DFT results

r2SCAN+U run on CoNi2CsO6 in P-31m, temperature: 300 finished: MFP above which phonons contribute half of κ_L at 300 K from the Boltzmann transport equation with r²SCAN+U = 63.1 nm